Simulation summary

According to DFT (PBEsol), Pd substituting for Ni in Ca3NiGa3 (P-1) (1 in 4) has a DOS within ~0.4 eV of EF of 0.654 states/eV per atom.